Within rev-vdW-DF2, the reaction Mo(CO)6* → Mo(CO)5* + CO* on Si-terminated tetragonal MoSi2(112) precovered with 4.8 CH3 per nm² (1.65 nm² cell) (remark: the surface itself rearranges; the layer rearranges into a higher form than its reference, and a lower one may exist) is found to have a length of the breaking Mo-C bond in the transition state of 3.03 Å, an absolute value of the transition-state imaginary frequency, frozen slab of 124 cm-1, a net charge on the adsorbate at the saddle point (Bader partitioning) of -2.38 e and a ZPE(TS) − ZPE(reactant state) of -0.05 eV.